1. Si-O hydrolysis of Si(OH)3-OAl(OH)2(H2O) (Al silicate cluster) aided by H3PO4(aq), 3 further explicit waters, etchant at 1 mol/L, associative path: PBE0-D3(BJ)/SMD//B3LYP-D4 (remark: this method missed its lab check; the metal has fewer neighbors than in many solids, so may react far more easily than its film; the metal may hold too few waters; forms with a further bridge, which can be much lower, were left out) Δ‡G at 25 °C (greatest increase from the reactants or any preceding local minimum) 80.7 kJ/mol, log₁₀(k_TST/s⁻¹) per bond (25 °C, [etchant] = 1 M) -1.4